Calculated properties

a free-standing (101) film of 8 cation layers cut from polar orthorhombic (Pca21) HfO2, polar axis c, at -3% biaxial strain, bare, faces named by its polarization as cut by r²SCAN+rVV10 (remark: not checked against measurements) -> normal stress along the film's 4.86 Å in-plane cell edge for bulk material under identical strain (compression negative) -14.29 GPa, σyy of the identically strained bulk (in-plane y ⊥ 4.86 Å lattice vector, tensile > 0) -13.89 GPa, magnitude of the in-plane shear stress along the 4.86 Å cell edge in the bulk crystal at the same strain 0.06 GPa